First-principles data

Compound, Symmetry, System, Theory, Result
tetragonal ZnCu6Ni, No. 123, +1.5% biaxial strain parallel to (001), optPBE-vdW, D(E) averaged from about 0.2 eV below to about 0.2 eV above EF 0.361 states/eV per atom; strain energy 1.407 meV per atom; average in-plane stress (σxx + σyy)/2 (tensile > 0) 1.423 GPa
hexagonal NiCo3, No. 187, +0.5% biaxial strain parallel to (0001), PBEsol+SOC, D(E) averaged from about 0.2 eV below to about 0.2 eV above EF 0.982 states/eV per atom; maximum atom-resolved spin moment 1.637 Bohr magnetons; maximum absolute m_orb over all atomic sites 0.072 Bohr magnetons